## Cs3AuPo (P6_3/m)
r²SCAN+rVV10 results
Re(ε) at 633 nm: 4.3
imaginary permittivity ε″ at 633 nm: 0.67